Within HISS, the (111) surface of cubic cesium hexachlorocerate(IV) (Cs2CeCl6) (Fm-3m) (12.2 Å film) is found to have an ionisation energy of 8.52 eV. The (11-20) surface of rhombohedral cadmium sulphide (CdS) (R3m) (8.2 Å film) was studied in LDA, where its ionisation energy equals 6.25 eV. Experimentally, CdS (P63mc) has an ionisation energy of 7.21 eV. The (001) surface of NaRuBi2O6 (P21/c) (4.0 Å film) was studied in HISS (remark: not the ground state; doubtful: this k-mesh is coarse for a metal), where its ionisation energy equals 5.93 eV. The (100) surface of orthorhombic Ca2MgPAs (Cmc2_1) (8.4 Å film) was studied in HSE06, where its ionisation energy equals 4.06 eV. The (010) surface of BeZnSe2 (Pmc21) (6.6 Å film) was studied in PBEsol, where its ionisation energy equals 5.73 eV. The (110) surface of monoclinic Ga2V2O7 (C2/m) (14.6 Å film) was studied in SCAN+rVV10, where its ionisation energy equals 4.72 eV. An isolated sheet of monoclinic Bi2SSeI2 (Pm) (2 layers) was studied in r2SCAN+rVV10 (remark: doubtful), where its ionisation energy equals 6.21 eV. Within PBEsol, the (010) surface of orthorhombic Ga2Al3As4Sb (Imm2) (8.2 Å film) is found to have an ionisation energy of 4.87 eV. The (001) surface of B-Ta2O5 (C2/c) (13.4 Å film) was studied in r2SCAN, where its ionisation energy equals 8.75 eV. The (001) surface of La2CrO6 (C2/c) (8.0 Å film) was studied in r2SCAN+rVV10, where its ionisation energy equals 5.17 eV. Within TASK, the (010) surface of monoclinic Cs2CdAsH (P2_1/m) (6.7 Å film) is found to have an ionisation energy of 1.75 eV. Within PBEsol, the (010) surface of monoclinic Cd5S2SeTe2 (Cm) (4.3 Å film) is found to have an ionisation energy of 5.66 eV.